First-principles data

| Formula | Functional | Remark | Bond dissociation enthalpy at 298 K [kJ/mol] |
|---|---|---|---|
| gas-phase reaction InH2(NMe2) → InH(NMe2) + H | CCSD(T)//PBE0-D3(BJ) | not checked against measurements | 304.1 |